1. Ge5S3Se7 (Cm): optB86b-vdW mean density of states in a window of roughly ±0.4 eV centred on EF 0.244 states/eV per atom
2. Co7Ge6Hf4 (Im-3m), +2.4% biaxial strain in the (110) plane: r2SCAN meta-GGA (remark: doubtful: the average over energy may be far from the value at the Fermi level itself, and can even change the other way) mean density of states in a window of roughly ±0.4 eV centred on EF 0.418 states/eV per atom
3. Al9Sr5 (R-3m), +1% biaxial strain in the (0001) plane: DFT (PBE) mean density of states in a window of roughly ±0.4 eV centred on EF 0.454 states/eV per atom, strain-induced change in total energy 1.479 meV/atom, average in-plane stress (σxx + σyy)/2 (tensile > 0) 0.985 GPa
4. Hf2NbO8Zr (Amm2), +0.75% uniaxial strain along [100]: DFT (PBE) (remark: doubtful) mean density of states in a window of roughly ±0.4 eV centred on EF 0.304 states/eV per atom